Simulation summary

tetragonal Pb3SnS2Se2 (No. 123) by DFT (PBEsol) => Hill shear modulus 29.97 GPa, modulus of elasticity (Hill average) 76.50 GPa, C11 96.24 GPa, C12 63.00 GPa, C13 13.45 GPa, C33 140.6 GPa
hexagonal Ta4GaC3 (No. 194) by PET-MAD-S 1.6 (machine-learned potential) => Hill shear modulus 99.89 GPa, modulus of elasticity (Hill average) 256.5 GPa, C11 293.9 GPa, C12 124.5 GPa, C13 158.9 GPa, C33 314.8 GPa
Zr4AuGe (P4/mcc) by PET-OMat-S (machine-learned potential) => Hill shear modulus 34.18 GPa, modulus of elasticity (Hill average) 93.01 GPa, C11 154.8 GPa, C12 96.45 GPa, C13 85.72 GPa, C33 155.2 GPa
triclinic MgGaAlSe2STe (No. 1) by HSE06 hybrid DFT => Hill shear modulus 20.31 GPa, modulus of elasticity (Hill average) 51.57 GPa, energy of mixing ΔE_mix (reference states: MgGaAlSe3Te and MgGaAlS3Te, both in space group P1) 2.199 meV atom⁻¹, Poisson's ratio (Voigt–Reuss–Hill average) 0.270, longitudinal acoustic velocity (polycrystalline average) 4.034 km s⁻¹, v_t (polycrystal) 2.266 km s⁻¹
monoclinic AgNCO (No. 11) by SevenNet-l3i5+D3(BJ) (machine-learned potential) => Hill shear modulus 8.69 GPa, modulus of elasticity (Hill average) 22.59 GPa, Poisson's ratio (Voigt–Reuss–Hill average) 0.300
orthorhombic CuCo2Sn2 (No. 51) by HSE06 hybrid DFT (remark: doubtful) => Hill shear modulus 55.56 GPa, modulus of elasticity (Hill average) 143.0 GPa, Poisson's ratio (Voigt–Reuss–Hill average) 0.287
tetragonal Ca4Cu8SiGeAs6 (No. 121) by MACE-MPA-0 (machine-learned potential) => Hill shear modulus 25.47 GPa, modulus of elasticity (Hill average) 68.83 GPa, max. Γ phonon freq. (computed cell) 252.1 cm-1, energy of mixing ΔE_mix (reference states: Ca2Cu4GeAs3 and Ca2Cu4SiAs3, both in space group P-4m2) -1.206 meV atom⁻¹, Poisson's ratio (Voigt–Reuss–Hill average) 0.351, longitudinal acoustic velocity (polycrystalline average) 4.420 km s⁻¹
tetragonal Sr3Mg2 (No. 123) by PET-OMAD-S (machine-learned potential) => Hill shear modulus 10.67 GPa, modulus of elasticity (Hill average) 26.40 GPa, C11 26.69 GPa, C12 11.01 GPa, C13 13.19 GPa, C33 22.28 GPa